Relaxed structures from a DFT study of these cases:
- a Si dangling bond (backed by three Si) with added F near the interface of HfO2/SiO2 on Si(001)
- a Si dangling bond (backed by three Si) near the interface of HfO2/SiO2 on Si(001)

They can include metastable forms and reference structures, such as a clean host or a free molecule. Learned potentials proposed many of the starting structures, and made any amorphous part.

A periodic cell (FH3Hf33O130Si122), relaxed in HSE06:
289
Lattice="10.8885 0 0 0 10.8885 0 1.0762 -0.3654 37.9438" pbc="T T T"
O 2.861 2.721 0.163
O 8.323 8.112 0.217
Si 4.038 3.845 0.291
Si 9.468 9.262 0.265
Si 1.601 1.725 0.425
Si 2.01 7.051 0.372
Si 4.108 9.389 0.427
Si 7.205 6.972 0.5
Si 7.513 1.795 0.578
Si 9.18 3.571 0.622
Si 0.248 8.144 1.543
Si 2.832 0.05 1.623
Si 8.489 0.014 1.713
Si 5.677 2.777 1.66
Si 3.031 5.46 1.714
Si 5.637 8.194 1.746
Si 8.309 5.384 1.801
Si 0.106 2.759 1.856
Si 4.275 1.376 2.98
Si 9.789 6.793 2.994
Si 1.532 9.528 2.999
Si 7.038 9.571 3.045
Si 1.565 4.157 3.065
Si 4.345 6.799 3.125
Si 9.787 1.289 3.191
Si 6.928 4.102 3.16
Si 5.634 0.025 4.38
Si 2.931 2.739 4.371
Si 8.353 2.704 4.432
Si 0.217 5.487 4.434
Si 2.915 8.186 4.38
Si 8.408 8.164 4.363
Si 5.646 5.465 4.532
Si 0.259 10.833 4.49
Si 1.609 1.371 5.78
Si 6.984 1.363 5.775
Si 4.252 4.08 5.797
Si 9.736 4.089 5.765
Si 1.57 6.844 5.775
Si 7.061 6.836 5.796
Si 4.288 9.541 5.754
Si 9.736 9.496 5.789
Si 2.954 0.017 7.148
Si 8.364 -0.003 7.104
Si 0.216 2.727 7.12
Si 5.639 2.73 7.129
Si 2.911 5.471 7.126
Si 5.664 8.19 7.126
Si 8.395 5.448 7.151
Si 0.206 8.157 7.154
Si 4.316 1.378 8.511
Si 9.719 1.361 8.464
Si 1.562 4.113 8.48
Si 7.001 4.084 8.486
Si 4.296 6.81 8.479
Si 9.745 6.805 8.526
Si 1.572 9.528 8.485
Si 7.029 9.546 8.491
Si 11.06 -0.021 9.813
Si 8.349 2.707 9.837
Si 2.957 2.784 9.822
Si 5.65 5.45 9.847
Si 2.951 8.18 9.841
Si 5.696 0.024 9.854
Si 11.099 5.441 9.871
Si 8.367 8.177 9.863
Si 1.563 1.38 11.058
Si 9.682 4.086 11.181
Si 1.585 6.82 11.201
Si 6.986 6.822 11.211
Si 4.353 9.536 11.181
Si 9.707 9.537 11.246
Si 7.028 1.359 11.271
Si 4.318 4.107 11.252
Si 2.967 0.082 12.386
Si 11.059 2.654 12.414
Si 5.679 2.734 12.634
Si 2.966 5.514 12.584
Si 8.337 5.464 12.558
Si 5.673 8.187 12.621
Si 11.106 8.172 12.557
Si 8.334 -0.04 12.675
Si 1.531 4.04 13.685
Si 1.666 9.6 13.724
Si 4.282 1.32 13.906
Si 9.787 1.322 13.908
Si 9.732 6.815 13.913
Si 7.014 4.122 14.009
Si 4.252 6.911 14.032
Si 7.016 9.48 14.137
Si 2.62 2.519 15.046
Si 10.936 5.178 15.044
Si 0.561 0.181 15.141
Si 8.726 2.964 15.167
Si 3.27 8.76 15.196
Si 5.09 10.39 15.192
Si 5.855 5.764 15.297
Si 8.246 7.842 15.45
O 1.568 1.389 15.573
O 9.84 4.083 15.638
O 7.06 6.769 15.741
H 0.83 5.799 16.133
O 3.035 3.337 16.385
O 8.179 2.192 16.497
O 11.209 10.252 16.543
F 5.369 -0.052 16.713
O 5.123 5.407 16.706
O 2.498 8.664 16.67
O 8.914 8.097 16.935
Si 1.293 9.373 17.519
Si 2.581 3.394 17.936
O 6.475 3.549 17.873
Si 7.861 2.724 17.991
O 10.042 5.932 17.98
O 1.066 4.002 18.067
Si 5.315 4.645 18.108
Si 9.795 7.519 18.181
O 11.231 8.26 18.201
O 2.655 1.913 18.549
O 9.22 3.496 18.466
O 3.825 4.212 18.608
Si 10.498 4.511 18.632
O 1.965 10.273 18.679
O 7.471 1.524 18.97
O 5.943 5.563 19.286
Si 2.062 0.774 19.508
O 9.026 7.764 19.616
O 11.447 1.276 19.883
O 6.668 10.091 19.977
Si 7.532 0.562 20.25
O 10.705 4.744 20.205
O 9.124 0.267 20.448
Si 6.374 5.196 20.804
O 2.928 0.612 20.855
Si 10.388 1.042 21.052
O 7.814 4.545 21.092
Si 9.196 7.999 21.215
Hf 5.993 8.812 21.292
O 5.268 4.175 21.439
O 6.365 6.671 21.497
O 7.07 1.224 21.639
O 10.353 8.958 21.614
O 3.243 5.781 21.672
Hf 9.708 4.477 21.821
O 10.032 2.426 21.894
O 4.149 8.249 21.884
O 7.847 8.566 22.03
O 9.312 6.586 22.061
O 2.842 3.171 22.174
Si 3.878 4.391 22.198
O 1.554 7.725 22.152
O 11.043 0.294 22.333
Si 3.014 7.21 22.374
O 5.414 10.274 22.576
Hf 3.13 1.057 22.768
O 11.271 4.821 23.149
Hf 0.695 9.254 23.129
Hf 7.571 6.649 23.319
O 2.592 9.982 23.279
Hf 6.574 0.865 23.524
O 4.883 1.952 23.573
O 1.581 1.838 23.722
O 6.464 5.026 23.829
Hf 10.433 1.562 23.947
O 3.834 4.621 23.852
O 8.849 4.882 23.943
O 8.402 2.002 24.005
O 3.344 7.231 24.046
O 5.876 7.623 24.045
Hf 4.44 9.212 24.125
Hf 1.837 3.848 24.177
Hf 10.418 6.051 24.727
O 11.456 7.847 24.661
O 10.636 10.632 24.734
O 8.719 7.453 24.78
O 6.216 10.171 24.895
Hf 7.494 3.625 25.017
Hf 5.037 5.936 24.993
O 3.708 0.347 25.072
O 11 3.08 25.26
O 6.568 1.695 25.526
O 1.369 5.502 25.455
Hf 4.531 2.204 25.706
O 2.708 3.024 25.894
O 5.579 4.024 25.935
Hf 2.151 7.333 26.01
O 3.704 8.79 26.026
O 6.691 6.285 26.334
O 3.748 6.042 26.51
O 8.607 9.782 26.52
O 9.781 6.012 26.604
Hf 6.825 -0.229 26.754
Hf 8.297 7.594 26.78
Hf 10.526 10.444 26.789
O 1.455 0.788 26.861
O 7.98 3.769 26.913
O 1.278 9.136 26.874
Hf 3.018 10.485 26.913
O 9.927 1.471 27.048
Hf 0.933 2.726 27.161
O 4.688 0.916 27.35
O 6.503 8.841 27.565
Hf 6.506 4.933 27.9
O 9.972 7.946 28.02
O 1.936 6.914 28.067
O 7.256 1.155 28.183
O 10.382 3.928 28.204
O 2.237 3.799 28.323
Hf 8.868 2.512 28.383
O 4.904 3.697 28.475
Hf 3.374 5.483 28.494
O 8.022 6.187 28.548
Hf 9.954 5.873 28.745
O 5.213 6.414 28.848
O 2.771 9.728 28.876
O 10.619 10.341 28.87
Hf 0.829 8.524 28.976
Hf 5.59 1.894 29.204
O 0.919 1.882 29.364
O 7.294 3.479 29.413
Hf 5.766 8.351 29.394
O 5.399 10.501 29.653
O 3.725 1.522 29.903
O 11.061 6.95 30.112
Hf 2.353 2.986 30.206
O 9.263 1.88 30.269
O 2.89 5.119 30.378
O 7.374 8.23 30.381
Hf 3.603 10.381 30.527
Hf 10.889 0.497 30.584
O 9.542 4.653 30.767
O 4.415 8.499 30.902
O 0.904 9.369 30.883
O 5.854 2.5 31.249
Hf 7.926 3.251 31.402
O 1.94 0.857 31.61
O 1.066 3.697 31.671
Si 7.716 8.42 31.946
Si 10.586 4.504 31.979
O 3.514 3.401 32.063
O 7.074 4.929 32.098
Hf 11.163 7.874 32.141
O 9.175 7.858 32.197
O 9.881 0.106 32.279
O 2.404 7.224 32.262
O 7.469 9.963 32.331
Si 4.828 2.604 32.516
Hf 2.52 5.199 32.462
O 7.822 1.719 32.639
O 11.246 5.824 32.617
O 3.209 9.85 32.703
O 6.515 7.599 32.765
Si 8.416 0.259 32.932
O 4.244 1.128 32.883
Si 2.737 0.482 32.998
O 4.738 5.965 32.955
Hf 4.061 7.966 32.964
O 9.787 3.6 33.097
Si 6.385 5.951 33.105
O 5.428 3.308 33.858
O 11.186 8.715 33.937
O 1.919 0.787 34.319
O 2.444 5.221 34.423
O 7.192 5.849 34.519
O 8.271 0.077 34.555
Si 9.994 3.442 34.754
O 3.423 7.635 34.821
O 11.515 2.885 35.105
O 3.489 2.524 35.348
O 8.802 2.508 35.273
O 9.632 4.91 35.31
O 9.265 7.46 35.259
Si 5.113 2.787 35.385
Si 2.452 6.471 35.442
Si 10.757 8.138 35.37
O 6.208 1.571 35.524
Si 1.958 1.949 35.459
Si 8.485 6.061 35.489
Si 7.819 1.247 35.569
O 11.835 6.994 35.737
O 5.436 3.786 36.633
O 10.802 9.216 36.615
O 1.873 1.251 36.919
O 2.877 5.905 36.907
O 7.86 6.003 36.985
O 8.153 0.793 37.072
H 10.733 3.625 37.234
H 5.83 9.597 37.161
O 4.099 7.895 37.901
